crystal  symmetry  theory  remark  formation energy [eV per atom]
ordered W₀.₅Mo₀.₅Si₀.₅Ge₁.₅  Cm, monoclinic  rev-vdW-DF2  doubtful: it includes the strain energy of another functional's geometry  -0.12
Ba₂BiNbO₆  C2/m, monoclinic  PBEsol  -  -2.55
SnGe₄Si₇  P3m1, trigonal  HSE06  -  0.07
ordered Mg₀.₆Hg₀.₄Se  I4̄m2, tetragonal  vdW-DF-cx  -  -0.79
TaNb₂Mo₃Al₂  C2, monoclinic  SevenNet-l3i5 (machine-learned potential)  -  -0.24
Zr2AuCd  P4mm  HSE06  doubtful: it includes the strain energy of another functional's geometry  -0.34
MgNiCuZn  F4̄3m, cubic  r²SCAN  -  -0.12
AuCuAl₂Te₄  I4̄2m, tetragonal  r2SCAN+SOC  -  -0.36
ordered Li₀.₂₅Na₀.₇₅I  I4̄2m, tetragonal  MS-B86bl  doubtful: it includes the strain energy of another functional's geometry  -1.30
Ta₂VMoGa₂  P4̄m2, tetragonal  PBEsol  -  -0.23
VPd₅  Cmmm, orthorhombic  HSE06  -  -0.38
InGa3P2Bi2  P-4m2  PBEsol  -  -0.04
NbAsS  Immm  r2SCAN+D3(BJ)+SOC  doubtful: it includes the strain energy of another functional's geometry  -0.88
Mg₂WCu₃  P4/mmm, tetragonal  r2SCAN+D3(BJ)  -  0.14
TaSiC₂  P6₃mc, hexagonal  AM05  doubtful: it includes the strain energy of another functional's geometry  0.12
LaRh₃Al₂  P6/mmm, hexagonal  PET-OMat-S (machine-learned potential)  -  -0.90
ZrSn2S6  R-3  r²SCAN  doubtful: it includes the strain energy of another functional's geometry  -0.87
Lu₂ScSn₃O₆  C2/m, monoclinic  MS-PBEl  doubtful: it includes the strain energy of another functional's geometry  -2.37
Ca3Cd2  Immm  AM05  -  -0.24
Sr3Hf2TiPt6  Cmmm  HSE06  -  -0.96
Cr₃PtN  Pm3̄m, cubic  rVV10  not the ground state; doubtful  -0.28
CaLaNb₂O₆  R32, rhombohedral  SevenNet-l3i5 (machine-learned potential)  -  -2.73
InSbO₂  P6₃/mmc, hexagonal  PBEsol  -  -1.23
Sc₄PS₃  Pm3̄m, cubic  r²SCAN  -  -2.05